Calculated properties

With r²SCAN, we obtain for Zr2As2TeS (Imm2) a mean Bader basin volume (Zr) of 13.8 Å³, a mean Bader basin volume (As) of 23.9 Å³, a mean Bader basin volume (Te) of 28.4 Å³ and a mean Bader basin volume (S) of 24.3 Å³. Calculations on KAuSe5 (potassium gold selenide) (Ibam, orthorhombic) with r²SCAN+rVV10 yield a hole mass (along c) of 1.6 m_e, a hole mass (along b) of 1.7 m_e and a hole mass (along a) of 4.1 m_e. Calculations on intermetallic Sc2ZnAl (Fm-3m, cubic) with r²SCAN yield a nearest neighbours (Sc–Al) of 2.91 Å and a nearest neighbours (Sc–Zn) of 2.91 Å. Calculations on TlCoFe2Br8 (thallium cobalt iron bromide) (P1, triclinic) with HSE06 yield a sizes of the largest moments within atomic spheres (Fe) of 3.90 μB, a sizes of the largest moments within atomic spheres (Co) of 2.63 μB and a sizes of the largest moments within atomic spheres (Br) of 0.16 μB. With GW (G0W0@r²SCAN), we obtain for BeSnN2 (beryllium tin nitride) (Pna21, orthorhombic) a calculated band gap of 2.8 eV. With r²SCAN+rVV10, we obtain for YbAuBi (P63mc) (remark: metallic, and in good metals electrons carry most of the heat) an electronic thermal conductivity by Wiedemann Franz at 300 K (r2SCAN) of 8.5 W/(m K), a bulk over shear modulus of 3.39, a longitudinal sound speed of 2.64 km/s, a transverse sound speed of 1.21 km/s, a mean sound speed of 1.37 km/s, a Debye temperature of 139 K and a minimum lattice thermal conductivity of 0.33 W/(m K). With r²SCAN, we obtain for CaMgMo2O8 (calcium magnesium molybdenum oxide) (I-4m2, tetragonal) an electron density of states mass of 1.4 m_e, an effective density of conduction states at 300 K of 4.3e+19 per cm³, a distance to the next conduction band of 0.24 eV, a hole mass of 4.4 m_e, a hole density of states mass of 10 m_e and an effective density of valence states at 300 K of 8.2e+20 per cm³. With r²SCAN, we obtain for VRhH (vanadium rhodium hydride) (P4/mmm, tetragonal) a states at the Fermi level of 0.41 per eV per atom. With r²SCAN, we obtain for intermetallic HfAgZn (P-6m2, hexagonal) a mean Bader basin volume (Hf) of 15.8 Å³, a mean Bader basin volume (Ag) of 20.0 Å³ and a mean Bader basin volume (Zn) of 16.4 Å³. With r²SCAN, we obtain for intermetallic La3Ag4Ga4 (Immm, orthorhombic) an electrons per atom (filled shells, Ga 4s) of 1.3, a band centre from the Fermi level (filled shells, Ga 4s) of -6.33 eV, an electrons per atom (filled shells, Ga 4p) of 2.4 and a band centre from the Fermi level (filled shells, Ga 4p) of -2.00 eV. With r²SCAN, we obtain for intermetallic Ca3ScZn4 (P4/mmm, tetragonal) an elastic constant (C11) of 70.5 GPa, an elastic constant (C12) of 34.6 GPa, an elastic constant (C13) of 28.7 GPa, an elastic constant (C33) of 77.6 GPa, an elastic constant (C44) of 39.0 GPa and an elastic constant (C66) of 44.2 GPa. Calculations on C14H18N4 (Pc, monoclinic) with HSE06 yield a calculated least direct gap of 3.67 eV and a calculated band gap with spin-orbit coupling of 3.62 eV. Calculations on CsGaF4 (cesium gallium fluoride) (P4/mmm, tetragonal) with HSE06 yield a calculated least direct gap of 8.23 eV and a calculated band gap with spin-orbit coupling of 7.80 eV. Calculations on MnTa3S6 (manganese tantalum sulfide) (P6322, hexagonal) with r²SCAN yield a mean Bader basin volume (Mn) of 11.0 Å³, a mean Bader basin volume (Ta) of 13.1 Å³ and a mean Bader basin volume (S) of 22.2 Å³. Calculations on C2H5K2NO5S2 (P21/c, monoclinic) with r²SCAN+rVV10 yield a mean Bader charge (K) of 0.88 e, a mean Bader charge (C) of 1.02 e, a mean Bader charge (O) of -1.37 e, a mean Bader charge (N) of -1.15 e, a mean Bader charge (H) of 0.33 e and a mean Bader charge (S) of 1.27 e. With r²SCAN, we obtain for intermetallic Mn3FeIr4 (Pmmm, orthorhombic) a reflectance (450 nm) of 67 %, a reflectance (550 nm) of 65 %, a reflectance (633 nm) of 64 % and a reflectance (650 nm) of 64 %.